cubic Ho2MgTe4 [Fd-3m], (1 0 0) face | r2SCAN+rVV10 (remark: 4f levels left out) | IP: 5.57 eV
Ba2Ge2Te5 [Pna21] | a search for surface states (r2SCAN+rVV10) (remark: may differ on a face or cut of like energy) | computed band gap narrowing due to unoccupied surface states: 0.00 eV | computed band gap narrowing due to occupied surface states: 0.23 eV | computed energy range of the band gap covered by surface states: 0.23 eV
orthorhombic TbFe6Ga6 [Immm], (0 1 0) face | RPBE | DFT (RPBE) adsorption energy for H*: -0.68 eV | adsorption energy of OH calculated with the RPBE functional: -0.97 eV | E_ads(H) − E_ads(OH) (RPBE): 0.29 eV
tetragonal Li2LaGe2 [I4/mmm], (1 1 2) face | DFT (r2SCAN) | non-dissociative NH3 adsorption energy with the r2SCAN functional: -0.78 eV
rhombohedral Cd4ZnS5 [R3m], gap: HSE06, wavelength: 589, thickness: 500 | r2SCAN with independent particles and HSE06's gap | spread in the absorption edge across light polarizations: 0.09 eV | optical absorption coefficient α at 589 nm: 0.00 per μm | maximum theoretical power conversion efficiency (PCE) of a solar absorber layer 500 nm thick: 17.1 % | IPA optical dielectric constant: 5.26
orthorhombic ScOI [Pmmn] | r2SCAN+rVV10 | volume: 23.0 Å3/atom
orthorhombic BaCaGe [Pnma] | DFT (r2SCAN) | volume: 33.3 Å3/atom
2H-WS2 [P63/mmc] | r2SCAN+rVV10 | elastic shear modulus: 43 GPa | Young modulus: 105 GPa; vs lab value: WS2 (P63/mmc): Young's modulus = 302.4 GPa (monolayer)
orthorhombic Y6AgS4 [Cmcm] | DFT (r2SCAN) | volume: 23.2 Å3/atom
AgCd3(H2PO3)8·4H2O [P1] | r2SCAN+rVV10 | density ρ: 3.00 g/cc | energy relative to competing phases: 56 meV atom⁻¹ | cohesive energy: 4.09 eV atom⁻¹
monoclinic Li2ZnSnS4 [Pc], (0 3 2) face | r2SCAN+rVV10 | surface formation energy: 0.56 J/m2
hexagonal UReB3 [P63/mmc], (10-13) face | DFT (r2SCAN) | surface formation energy: 3.01 J/m2
rhombohedral PbTi4(PO4)6 [R-3] | an optimally tuned hybrid with spin-orbit coupling | computed band gap: 5.61 eV
rhombohedral Hf2V2C3 [R-3m] | DFT (r2SCAN) | elastic shear modulus: 107 GPa | Young modulus: 277 GPa
BaAg3Cd2 [Cmmm] | DFT (r2SCAN) | elastic shear modulus: 21 GPa | Young modulus: 55 GPa
orthorhombic CsFe2S3 [Cmcm] | DFT (r2SCAN) | maximum local magnetic moment: 3.11 μB | magnetization: 0.00 T | energy of the lowest non-ferromagnetic order relative to the ferromagnetic state: -494 meV per magnetic atom